DFT results

- Co3Ga [P6_3/mmc, #194]: r2SCAN meta-GGA E_form -0.01 eV per atom
- TiMn15Ni16 [Fm-3m, #225]: r2SCAN meta-GGA E_form -0.29 eV per atom
- In2TeS5 [P1]: r²SCAN+rVV10 E_form -0.37 eV per atom
- CuGeAsSe [Pmn2_1, #31]: r2SCAN meta-GGA E_form -0.18 eV per atom
- CaCu6Ge2 [P4/mmm]: r²SCAN+rVV10 E_form -0.18 eV per atom
- In4GeS3 [I4/mmm, #139]: r2SCAN meta-GGA E_form -0.44 eV per atom
- BaSr(O2)2 [C2/m]: r2SCAN meta-GGA E_form -2.03 eV per atom
- Y2RhGe [P2_1/m, #11]: r2SCAN meta-GGA E_form -0.92 eV per atom
- PdCrTe4 [P2/m, #10]: r²SCAN+rVV10 E_form -0.35 eV per atom
- La3Au4Al4 [Immm, #71]: r2SCAN meta-GGA E_form -0.80 eV per atom
- K2Cu2ThS4 [C2/m]: HSE06 hybrid DFT E_form -1.40 eV per atom
- lead zirconium oxide (PbZrO3) [Amm2, #38]: r²SCAN0 E_form -2.72 eV per atom
- Zn3Al2S6 [C2]: r2SCAN meta-GGA E_form -1.11 eV per atom
- Mg4SiS6 [Cc]: r2SCAN meta-GGA E_form -1.42 eV per atom
- RbW2O6 [R3m, #160]: r2SCAN meta-GGA E_form -2.32 eV per atom
- Fe3CoIn [Cm, #8]: r2SCAN meta-GGA E_form 0.07 eV per atom
- HfNb2C2N [Immm, #71]: r2SCAN meta-GGA E_form -1.04 eV per atom
- Y6Bi17FeO36 [P1, #1]: r2SCAN meta-GGA E_form -1.88 eV per atom
- SmPt3B [P4mm, #99]: r2SCAN meta-GGA E_form -1.00 eV per atom
- Bi8Ir7O29(BO3) [P1, #1]: r²SCANh E_form -1.02 eV per atom
- hexagonal cupric sulfide: r2SCAN meta-GGA E_form -0.29 eV per atom; vs measured: formation enthalpy = -53 kJ/mol (hexagonal)
- Sr3Mg8V(PO4)8 [P-3, #147]: PBE0 E_form -2.80 eV per atom
- B2 NiGa: r2SCAN meta-GGA E_form -0.35 eV per atom; vs measured: formation enthalpy = -91 kJ/mol (B2)
- double perovskite Sr2ScTaO6 [P2_1/c, #14]: HSE06 hybrid DFT E_form -3.32 eV per atom